Calculated properties

Within r2SCAN+U, monoclinic Ca2NbWO6 (P2_1/c, monoclinic) is found to have a net magnetic moment μ of 0.00 Bohr magnetons per atom.

Within r²SCAN, orthorhombic La2IrZn (Amm2, orthorhombic) is found to have an elastic stiffness constant C11 of 80.3 GPa, an elastic stiffness constant C12 of 49.3 GPa, an elastic stiffness constant C13 of 37.4 GPa, an elastic stiffness constant C22 of 90.9 GPa, an elastic stiffness constant C23 of 47.9 GPa and an elastic stiffness constant C33 of 57.9 GPa.

tetragonal CrTiSnO6 (P4_2nm, tetragonal) was studied in r2SCAN+U, where its ΔH_f equals -2.38 eV atom⁻¹.

Within r²SCAN, tetragonal U5Re3C8 (P4/mbm, tetragonal) is found to have an ε_1 at 633 nm of 4.4 and an ε″(633 nm) of 19.